Calculated properties

[LDA] tetragonal Mg4PbSi (P4/mmm): enthalpy of mixing ΔH_mix from the Fm-3m end members Mg2Pb and Mg2Si = 21.54 meV/atom